1. Ru2RhNi2Al5(110) surface [P4mm, No. 99], 6.3 Å film: r2SCAN meta-GGA surface energy per unit area 2.08 J/m^2
2. Co2Ni [I41/amd], (001) surface, 10.3 Å film: EAM (force field) surface energy per unit area 1.99 J/m^2
3. KICl2(001) surface [C2/c, No. 15], 8.7 Å film: r2SCAN meta-GGA surface energy per unit area 0.08 J/m^2
4. Sc3Mo4(100) surface [I4/mmm, No. 139], 4.8 Å film: DFT (PBEsol) surface energy per unit area 2.26 J/m^2